DFT results

Si-I, nitrogen interstitial defect complexed with nitrogen at a substitutional site, charge 0, C2 symmetry, local vibrational mode: the highest of 4, shared by the defect's N and N | r2SCAN | harmonic vibrational wavenumber: 801 cm-1 | harmonic wavenumber for a supercell of 64 lattice sites with single-k-point sampling: 793 cm-1 | harmonic wavenumber ν̃ with both of the defect's nitrogen-14 atoms replaced by nitrogen-15: 779 cm-1
TMS-functionalized SiO2(101) (α-cristobalite, 2.4 OTMS and 2.4 OH per nm²), band of the rock of CH3 bonded to Si (mixed with the bend of OH bonded to Si; antisymmetric Si-C stretch of CH3 bonded to Si; the highest in wavenumber of 3 such; 14 modes per cell), 1.6 nm² supercell | rev-vdW-DF2 (remark: such values missed their lab check in r2SCAN+rVV10; one of several forms of this termination) | intensity-weighted mean harmonic frequency: 842 cm-1